First-principles data

crystal & space group & case & theory & result \\
\hline
monoclinic Ti$_{4}$Nb$_{3}$N$_{7}$ (titanium niobium nitride) & C2/m & neutral N-site vacancy (V$_{\mathrm{N}}$) (site 2 of 4), 42-atom host supercell & DFT (r2SCAN) & N(E) within ~0.4 eV of E$_{F}$ 0.391 states/eV per atom \\
beta-Cr$_{2}$N & - & - & hybrid DFT (HSE06) & N(E) within ~0.4 eV of E$_{F}$ 0.615 states/eV per atom \\
LaPtAuAl5 & Imm2 & Lu substituting for La, 1 in 4 & MS0 & N(E) within ~0.4 eV of E$_{F}$ 0.305 states/eV per atom \\
orthorhombic Y-Sc-Pd compound YScPd & Pnma & - & DFT-PBEsol & N(E) within ~0.4 eV of E$_{F}$ 1.071 states/eV per atom; VRH shear modulus G 23.34 GPa; E$_{VRH}$ 63.78 GPa; Poisson's ratio (Voigt–Reuss–Hill average) 0.366; polycrystalline longitudinal elastic wave velocity v$_{l}$ 4.284 km s⁻¹; aggregate shear-wave velocity V$_{S}$ 1.967 km s⁻¹ \\